Computed values

With RPBE//rev-vdW-DF2, we obtain for Mo(C6H6)2* → Mo(C6H6)* + C6H6* on NH/Mo(110) (NH precoverage = 4.6 nm⁻²) (supercell area of 1.75 nm²) (remark: the clean surface's value is doubtful; the saddle is mainly another motion than the bond's breaking; it binds differently on the clean surface) a transition-state energy relative to that on the clean surface, both referenced to the gas phase of 1.86 eV.
Calculations on the reaction NH3* → NH2* + H* on Ru(0001) precovered with 1.3 dmbd per nm² (1.59 nm² cell, dmbd: 2,3-dimethylbutadiene) with RPBE//rev-vdW-DF2 (remark: the clean surface's cell may differ in width) yield a transition-state energy relative to that on the clean surface, both referenced to the gas phase of 0.12 eV.